Compound & System & Theory & Remark & Result \\
\hline
homogeneous gas reaction in which CuCl oxidatively adds HBr to afford CuHBrCl & - & PW6B95-D3(BJ)//ωB97X-D3(BJ) & the same calculation in ωB97M-V missed its lab check on activation energies & activation enthalpy ΔH‡ at 298 K for the triplet pathway from isolated reactants 218.3 kJ/mol \\
gas-phase conversion of SiF4 to SiF3NHN(CH3)2 via protonolysis by (CH3)2NNH2 with release of HF & - & PW6B95-D3(BJ)//ωB97X-D3(BJ) & the same calculation in ωB97M-V missed its lab check on activation energies & 298 K activation enthalpy for the singlet channel measured from the separated-reactant asymptote 102.8 kJ/mol \\
gas-phase reaction Hf(CH3O)(MeCp)2(CH3) + Si(NH2)4 → Hf(CH3O)(MeCp)(CH3)(NH2) + Si(NH2)3(cyclo[C(CH3)CHCHCHCH]) & second reactant: a molecular model of an amino group; surface modeled: silicon nitride & ωB97M-V//ωB97X-D3(BJ) & not checked against measurements; the saddle lies below the separated products; another of the model's groups binds in the highest saddle, which may lie too low & 298 K activation enthalpy for the singlet channel measured from the separated-reactant asymptote 119.8 kJ/mol \\
homogeneous gas reaction in which MoH(O)2Br and SiH4 swap ligands to yield MoH2(O)2 and SiH3Br & - & CCSD(T)//ωB97X-D3(BJ) & not checked against measurements; its basis overbinds saddles with such heavy atoms, so the barrier is probably too low & 298 K activation enthalpy for the singlet channel measured from the separated-reactant asymptote 82.9 kJ/mol \\
reaction CrO2Cl2 + CH3CH(CH3)OH → CrO2(CH3CH(CH3)O)Cl + HCl in the gas phase & - & PBE0-D3(BJ)//ωB97X-D3(BJ) & the same calculation in ωB97M-V missed its lab check on activation energies & 298 K activation enthalpy for the singlet channel measured from the separated-reactant asymptote 41.8 kJ/mol \\
the gas-phase protolysis Rh(OH)2Cl + H2O → Rh(OH)3 + HCl & - & PBE0-D3(BJ)//ωB97X-D3(BJ) & the same calculation in ωB97M-V missed its lab check on activation energies; the saddle lies below the separated products & 298 K activation enthalpy for the singlet channel measured from the separated-reactant asymptote 49.8 kJ/mol \\
homogeneous gas reaction in which Ru(PF3)4 oxidatively adds CH4 to afford RuH(CH3)(PF3)4 & - & ωB97M-V//ωB97X-D3(BJ) & this method missed its lab check on activation energies & 298 K activation enthalpy for the singlet channel measured from the separated-reactant asymptote 8.0 kJ/mol \\
homogeneous gas reaction in which Pt(CH3)2(CO) oxidatively adds N2H4 to afford Pt(CH3)2(NH2)2(CO) & - & CCSD(T)//ωB97X-D3(BJ) & the same calculation in ωB97M-V missed its lab check on activation energies; spin-contaminated; its basis overbinds saddles with such heavy atoms, so the barrier is probably too low & 298 K activation enthalpy for the singlet channel measured from the separated-reactant asymptote 112.1 kJ/mol \\
abstraction SiCl(CH3)3(g) + CF3(g) → SiCl(CH2)(CH3)2(g) + CHF3(g) & - & PBE0-D3(BJ)//ωB97X-D3(BJ) & the same calculation in ωB97M-V missed its lab check on activation energies & H(TS) − H(separated reactants) at 298 K on the doublet (S = 1/2) surface 27.5 kJ/mol \\
gas-phase conversion of GaH2(CH3) to GaH3 via protonolysis by H2 with release of CH4 & - & r2SCAN-D4//ωB97X-D3(BJ) & the same calculation in ωB97M-V missed its lab check on activation energies & 298 K activation enthalpy for the singlet channel measured from the separated-reactant asymptote 109.3 kJ/mol \\
gas-phase conversion of SnCl2I2 to SnClI3 via protonolysis by HI with release of HCl & - & CCSD(T)//ωB97X-D3(BJ) & the same calculation in ωB97M-V missed its lab check on activation energies; its basis overbinds saddles with such heavy atoms, so the barrier is probably too low & 298 K activation enthalpy for the singlet channel measured from the separated-reactant asymptote 74.3 kJ/mol \\
reaction WBr5(g) + SiHCl3(g) → W(SiCl3)Br4(g) + HBr(g) & - & PW6B95-D3(BJ)//ωB97X-D3(BJ) & not checked against measurements; strong spin-orbit coupling is left out & H(TS) − H(separated reactants) at 298 K on the doublet (S = 1/2) surface 109.2 kJ/mol \\
gas-phase conversion of NbF3I2 to NbF2I3 via protonolysis by HI with release of HF & - & CCSD(T)//ωB97X-D3(BJ) & the same calculation in ωB97M-V missed its lab check on activation energies; its basis overbinds saddles with such heavy atoms, so the barrier is probably too low & 298 K activation enthalpy for the singlet channel measured from the separated-reactant asymptote 29.7 kJ/mol \\
gas-phase ligand exchange Rh(acac)(cod) + SiH(CH3)3 → RhH(cod) + Si(CH3)3(OC(CH3)(CHC(CH3)(O))) & acac: acetylacetonate, cod: 1,5-cyclooctadiene & PBE0-D3(BJ)//ωB97X-D3(BJ) & not checked against measurements; the saddle lies below the separated products & 298 K activation enthalpy for the singlet channel measured from the separated-reactant asymptote 90.0 kJ/mol \\
abstraction Ga(C2H5)3(g) + CH3(g) → Ga(CH3CH)(C2H5)2(g) + CH4(g) & - & PBE0-D3(BJ)//ωB97X-D3(BJ) & the same calculation in ωB97M-V missed its lab check on activation energies & H(TS) − H(separated reactants) at 298 K on the doublet (S = 1/2) surface 22.3 kJ/mol \\
gas-phase conversion of BClI2 to BI3 via protonolysis by HI with release of HCl & - & CCSD(T)//ωB97X-D3(BJ) & the same calculation in ωB97M-V missed its lab check on activation energies; its basis overbinds saddles with such heavy atoms, so the barrier is probably too low & 298 K activation enthalpy for the singlet channel measured from the separated-reactant asymptote 96.2 kJ/mol \\
the gas-phase oxidative addition IrCl3 + CH3OH → IrH(CH3O)Cl3 & - & PW6B95-D3(BJ)//ωB97X-D3(BJ) & the same calculation in ωB97M-V missed its lab check on activation energies; strong spin-orbit coupling is left out & activation enthalpy ΔH‡ at 298 K for the triplet pathway from isolated reactants 47.3 kJ/mol \\
Rh(hfac)(CO)2(g) + HCOOH(g) → Rh(HCOO)(CO)2(g) + Hhfac(g) & Hhfac: hexafluoroacetylacetone (enol), hfac: hexafluoroacetylacetonate & ωB97M-V//ωB97X-D3(BJ) & this method missed its lab check on activation energies; the saddle lies below the separated products; part of the path wasn't followed, so the barrier may be higher & 298 K activation enthalpy for the singlet channel measured from the separated-reactant asymptote 16.5 kJ/mol \\
gas-phase conversion of VOCl3 to VOCl2I via protonolysis by HI with release of HCl & - & r2SCAN-D4//ωB97X-D3(BJ) & the same calculation in ωB97M-V missed its lab check on activation energies & 298 K activation enthalpy for the singlet channel measured from the separated-reactant asymptote 53.6 kJ/mol \\
gas-phase addition W((CH3)3CN)2(N(CH3)2)2 + H2O -> W((CH3)3CNH)((CH3)3CN)(N(CH3)2)2(OH) & - & PBE0-D3(BJ)//ωB97X-D3(BJ) & not checked against measurements & 298 K activation enthalpy for the singlet channel measured from the separated-reactant asymptote 28.7 kJ/mol \\
gas-phase protolysis Pt(CH3)3Cp + HCOOH → Pt(HCOO)(CH3)3 + CpH & - & PBE0-D3(BJ)//ωB97X-D3(BJ) & the same calculation in ωB97M-V missed its lab check on activation energies; part of the path wasn't followed, so the barrier may be higher & 298 K activation enthalpy for the singlet channel measured from the separated-reactant asymptote 57.9 kJ/mol \\
gas-phase conversion of BBr2OH to BBr(OH)2 via protonolysis by H2O with release of HBr & - & PW6B95-D3(BJ)//ωB97X-D3(BJ) & the same calculation in ωB97M-V missed its lab check on activation energies & 298 K activation enthalpy for the singlet channel measured from the separated-reactant asymptote 28.5 kJ/mol \\
gas-phase reaction CoCp2 + C6H5OH → Co(OC6H5)Cp + CpH & second reactant: a molecular model of a phenolic hydroxyl; surface modeled: an oxidised carbon mask, or a resist & PBE0-D3(BJ)//ωB97X-D3(BJ) & not checked against measurements; the saddle lies below the separated products & activation enthalpy ΔH‡ at 298 K (quartet pathway, relative to isolated reactants) 45.3 kJ/mol \\
homogeneous gas reaction in which Co(CH2CHCH2)(CO)2 oxidatively adds CH3CH2I to afford Co(CH2CHCH2)(C2H5)I(CO)2 & - & PBE0-D3(BJ)//ωB97X-D3(BJ) & the same calculation in ωB97M-V missed its lab check on activation energies; backside and radical paths weren't searched & 298 K activation enthalpy for the singlet channel measured from the separated-reactant asymptote 111.0 kJ/mol \\
gas-phase oxidative addition Pt(CH3)2(cod) + Cl2 → Pt(CH3)2(cod)Cl2 & cod: 1,5-cyclooctadiene & PW6B95-D3(BJ)//ωB97X-D3(BJ) & the same calculation in ωB97M-V missed its lab check on activation energies & 298 K activation enthalpy for the singlet channel measured from the separated-reactant asymptote 82.9 kJ/mol \\
gas-phase conversion of SiH(CH3)3 to SiHBr(CH3)2 via protonolysis by HBr with release of CH4 & - & ωB97M-V//ωB97X-D3(BJ) & this method missed its lab check on activation energies & 298 K activation enthalpy for the singlet channel measured from the separated-reactant asymptote 134.8 kJ/mol \\
gas-phase silylation Mo((CH3)3CN)2Cl2 + Si2H6 → Mo((CH3)3CN)2(SiH3)Cl + SiH3Cl & - & r2SCAN-D4//ωB97X-D3(BJ) & not checked against measurements & 298 K activation enthalpy for the singlet channel measured from the separated-reactant asymptote 123.3 kJ/mol \\
reaction MoO2I2(g) + SiH2Cl2(g) → MoO2(SiHCl2)I(g) + HI(g) & - & PW6B95-D3(BJ)//ωB97X-D3(BJ) & not checked against measurements & 298 K activation enthalpy for the singlet channel measured from the separated-reactant asymptote 150.5 kJ/mol \\
gas-phase reaction CoCp(CO) + Si(OOH)(OSiH3)3 → CoH(OOSi(OSiH3)3)Cp(CO) & second reactant: a molecular model of a hydroperoxide; surface modeled: silica & PBE0-D3(BJ)//ωB97X-D3(BJ) & not checked against measurements & 298 K activation enthalpy for the singlet channel measured from the separated-reactant asymptote 67.0 kJ/mol \\
gas-phase ligand exchange SiH3N(CH3)2 + Si(CH3)3(N(CH3)2) → SiH2(N(CH3)2)2 + SiH(CH3)3 & - & PW6B95-D3(BJ)//ωB97X-D3(BJ) & not checked against measurements; part of the path wasn't followed, so the barrier may be higher & 298 K activation enthalpy for the singlet channel measured from the separated-reactant asymptote 95.2 kJ/mol \\
gas-phase conversion of Mo(OH)2Cl2 to Mo(OH)3Cl via protonolysis by H2O with release of HCl & - & ωB97M-V//ωB97X-D3(BJ) & this method missed its lab check on activation energies; the saddle lies below the separated products & activation enthalpy ΔH‡ at 298 K for the triplet pathway from isolated reactants -12.2 kJ/mol \\
gas-phase protolysis Ru(acac)2(CO)2 + HI → Ru(acac)I(CO)2 + Hacac & Hacac: acetylacetone (enol), acac: acetylacetonate & ωB97M-V//ωB97X-D3(BJ) (ωB97X-V for some structures) & this method missed its lab check on activation energies & 298 K activation enthalpy for the singlet channel measured from the separated-reactant asymptote 49.3 kJ/mol \\